Computed values

- aniline adsorbed on fluorinated monoclinic ZrO2(-111), with 18.0 F per nm², molecularly adsorbed at 0.75 per nm²: ωB97M-V//r²SCAN+rVV10 (remark: not checked against measurements; the surface is metastable, as it has a lower form; a bond of the surface opens) adsorption energy, defined as E(adsorbate/surface) − E(surface) − E(free adsorbate) -1.50 eV
- InMe2(OiPr) adsorbed on hydroxylated α-Al2O3(0001), with 15.3 bridging OH per nm², coverage 0.73 per nm², intact: HSE06-D3//r²SCAN+rVV10 (remark: not checked against measurements; counts from the monomer, though the vapour can be largely dimers) adsorption energy, defined as E(adsorbate/surface) − E(surface) − E(free adsorbate) -2.15 eV